Computed values

Q: What does r2SCAN meta-GGA give for NdRhSe (P63/mmc)?
A: The mass density is 8.66 g/cm^3, the energy above the lowest-energy combination of other phases is 163 meV/atom and the density of states at the Fermi energy is 0.30 per eV per atom.

Task: estimate the r2SCAN+rVV10 result for sodium dizirconium tris(phosphate) (#167).
Answer: net magnetization 0.00 μB/atom

Task: estimate the r2SCAN+D4 result for zinc carbodiimide (#166).
Answer: ΔE$_{f}$ -0.13 eV atom⁻¹

Q: What does r2SCAN meta-GGA give for LiMgScWN$_{4}$ (#7)?
A: The net magnetization is 0.00 μB/atom.